Formula	Symmetry	Method	Band-gap shift per unit pressure [meV/GPa]	Computed hydrostatic deformation potential of the gap (dE_g/dlnV) [eV]	Computed volume deformation potential of the minimum direct band gap [eV]	B [GPa]
BaSb₂B₄O₁₂	C2/c, monoclinic	DFT-r2SCAN	86.2	-6.85	-7.06	79.5
Sr2Cu2ZrS5	C2/m	DFT-r2SCAN	-37.4	2.32	1.63	61.9